* non-crystalline SiO2 with 4.1 surface OH groups per square nanometer, tetrakis(dimethylamido)hafnium adsorbed on a full inhibitor layer of methanesulfonic acid (bound by MeSO3H + OH* → CH3SO3* + H2O; 3.4 per nm²), less one molecule per cell,, 1.45 nm² cell, gas at 10 Pa: transition-state theory on r2SCAN+rVV10 (remark: not checked against measurements; one patch of a glass that a learned potential made; the slab has a lower form; with estimated vibrations) log10 of the equilibrium fractional coverage by the intact molecule, ignoring reactions (250 °C) -11.8